DFT results

At the strained cells' stresses (r2SCAN+rVV10) level, rhombohedral BiSr2I [R-3m, No. 166] (temperature: 900, bands: hse06, carriers: electrons, doping: 19) shows a longitudinal elastic modulus (AMSET input) of 44 GPa.
At the DFT-r2SCAN level, cubic Co2FeMg [Fm-3m, No. 225] shows a computed bandgap energy of 0.0 eV.
At the r2SCAN+DMFT at 600 K with J = 1.1 eV and a fixed double counting level, KBa3Mn6Ga2As8 [P-3m1] (j: 1.1, double counting: fixed, bands: r2scan, kelvin: 600) (remark: sensitive to the assumed scattering) shows a S²σ (paramagnetic, DMFT, T = 600 K) of 0.2 μW/(cm K²).
According to r2SCAN, from the Fermi surface, Re4Al7Ge [P3212] has an average plasma frequency of 2.04 eV.
At the DFT-r2SCAN level, tetragonal Zn4Zr5(112) surface [I4/mmm, No. 139] shows a surface formation energy of 1.9 J/m².
According to derived from displacements and Berry phases for the dielectric response (r2SCAN+U), ferrotapiolite (Ta2FeO6) has a wavenumber of the lowest infrared-active vibration of 125 cm-1.
At the r2SCAN+rVV10 level, tetragonal BeP2 [I4_1/amd, No. 141] shows an E_form of -0.3 eV atom⁻¹.
According to DFT-r2SCAN, cubic GaMgLi2 [F-43m, No. 216] has a resistivity ρ at 300 K of 9 uOhm cm.
At the Boltzmann equation in r2SCAN level, tetragonal BeB2S4 [I-4, No. 82] (temperature: 300) shows an average lattice thermal conductivity at room temperature (r2SCAN) of 56.2 W/mK, a lattice contribution to the thermal conductivity along the least conducting axis at room temperature, calculated by solving the BTE with the r²SCAN functional of 50.70 W/mK, a κL anisotropy (max/min) at room temperature from the r²SCAN phonon BTE of 1.32, an average phonon linewidth-to-frequency ratio at room temperature from the Boltzmann transport equation with r2SCAN of 0.36 % and a coherence fraction κC/(κP + κC) at room temperature from r2SCAN BTE calculations of 0.21 %.
At the DFT-r2SCAN level, C40 TiSi2(21-30) surface shows a surface formation energy of 1.9 J/m².
At the DFT-r2SCAN level, rhombohedral Sn6Tl6MgRb6 [R-3, No. 148] shows a bulk modulus K of 15 GPa.
At the DFT-r2SCAN level, kagome SnCo shows a mass density of 8.62 g/cm³, an E_coh of 3.94 eV atom⁻¹ and a DOS at EF of 0.507 per eV per atom.